With r2SCAN meta-GGA, we obtain for the calcium niobium oxide CaNb4O11 in P6322 a heat of formation of -3.02 eV/atom.

With r²SCAN+rVV10, we obtain for PbMn2O6 in P-31m a maximum local magnetic moment of 2.40 μ_B, a magnetic polarization J of 0.00 T and an E(lowest non-FM order) − E(FM) of -14 meV per magnetic atom.

With r²SCAN+rVV10, we obtain for rock-salt CdTe in Fm-3m a heat of formation of -0.40 eV/atom. As measured, CdTe (F-43m) has a formation enthalpy of -92.5 kJ/mol (single crystal, 298 K).

With r²SCAN+rVV10, we obtain for ordered Cs1.5K1.5Ba2TaO6 in Cm a theoretical density of 5.92 g/cm³, a decomposition energy (negative if stable) of 36 meV atom⁻¹ and a cohesive energy Ec of 5.27 eV/atom.

With r2SCAN meta-GGA, we obtain for the potassium scandium hafnium nitride KSc2Hf5N8 in R-3m a heat of formation of -1.89 eV/atom.

Calculations on In6IrO12 in R-3 with r²SCAN+rVV10 yield an average volume per atom of 12.1 Å³ per atom.

Calculations on BaPd(TeO3)2 in C2/m with r²SCANh yield an average volume per atom of 18.3 Å³ per atom.

With HSE06+D3, we obtain for the zinc iodide ZnI2 in Ibam a magnetization M of 0.00 μB per atom.

With HSE06 hybrid DFT, we obtain for TiAs2O5 in C2 a calculated band gap Eg of 4.36 eV.

Calculations on ordered Mg0.75Zn0.25O in I4/mmm with r²SCAN+rVV10 yield an average volume per atom of 9.3 Å³ per atom.

With r2SCAN meta-GGA, we obtain for the (100) surface of magnesium titanium oxide Mg26TiO27 in Fm-3m a surface energy σ of 1.09 J/m².

With HSE06 hybrid DFT, we obtain for AlSbO4 in I41md a calculated band gap Eg of 3.42 eV.

With HSE06 hybrid DFT, we obtain for CdAlSbTe in Pmn21 a calculated band gap Eg of 1.84 eV.

Calculations on Na5Ca7Co4N12 in Pm with r2SCAN meta-GGA yield an average volume per atom of 14.9 Å³ per atom.

Calculations on ScSiTeSe2 in P-1 with HSE06 hybrid DFT yield a calculated Eg (direct) of 1.79 eV and a calculated Eg^SOC of 1.50 eV.

With r2SCAN meta-GGA, we obtain for Ti3AlB4N2 in P63/mmc a rigidity modulus of 237 GPa and a modulus of elasticity of 548 GPa.

With r2SCAN meta-GGA, we obtain for the yttrium aluminum oxide Y3AlO6 in R-3 a heat of formation of -3.70 eV/atom.

Calculations on B2AsP in Cmmm with r2SCAN meta-GGA yield a magnetization M of 0.00 μB per atom.

With r²SCAN+rVV10, we obtain for the barium zinc sulfide BaZnS2 in Pnma a heat of formation of -1.70 eV/atom.

Calculations on SrLa3Cr2Ru2O12 in P1 with r²SCANh yield a theoretical density of 6.92 g/cm³ and a decomposition energy (negative if stable) of 12 meV atom⁻¹.

Calculations on TlMgB5O10 in P21/c with r2SCAN meta-GGA yield a theoretical density of 4.82 g/cm³, a decomposition energy (negative if stable) of 25 meV atom⁻¹ and a cohesive energy Ec of 6.09 eV/atom.

With r2SCAN meta-GGA, we obtain for the yttrium technetium nitride YTcN2 in Pnma a magnetization M of 0.00 μB per atom.

With r2SCAN meta-GGA, we obtain for the (10-11) surface of magnesium zinc arsenide MgZn2As2 in P-3m1 an IP of 4.27 eV.

With r2SCAN meta-GGA, we obtain for the copper scandium niobium oxide CuSc4Nb5O20 in P2/c a rigidity modulus of 69 GPa and a modulus of elasticity of 184 GPa.

With r2SCAN meta-GGA, we obtain for the (001) surface of MgNiN in P42/mmc a surface energy σ of 1.18 J/m².

With r2SCAN meta-GGA, we obtain for the calcium bismuth oxide Ca2Bi2O7 in C2/c a magnetization M of 0.00 μB per atom.

Calculations on the (001) surface of MgZr3C2N2 in P-4m2 with r2SCAN meta-GGA yield a surface energy σ of 1.43 J/m².

With r2SCAN meta-GGA, we obtain for the (11-20) surface of GeSi7C8 in P3m1 a surface energy σ of 2.75 J/m².

Calculations on Ba2ScGaSnO3 in P4/nmm with r2SCAN meta-GGA yield a decomposition energy (negative if stable) of 16 meV atom⁻¹ and a N(EF) of 0.06 per eV per atom.

With r²SCAN+rVV10, we obtain for tetragonal Cu2S a theoretical density of 6.14 g/cm³, a decomposition energy (negative if stable) of 25 meV atom⁻¹ and a cohesive energy Ec of 3.97 eV/atom. In experiments on it, the density is 5.93 g/cm³ (tetragonal, quenched high-pressure form, specific gravity). In experiments on Cu2S (phase not stated), the cohesive energy is 3.55 eV per atom (heats of formation).

Calculations on Rb5Li4CuMg2Zn3TeS9 in Imm2 with r²SCAN+rVV10 yield a decomposition energy (negative if stable) of 25 meV atom⁻¹.

Calculations on a (100)-oriented ullmannite-type PdSbSe surface with RPBE yield an O adsorption energy (RPBE) of 1.61 eV, a *OOH adsorption energy ΔE from RPBE of 3.77 eV and a RPBE adsorption energy of O relative to that of OOH of -2.15 eV.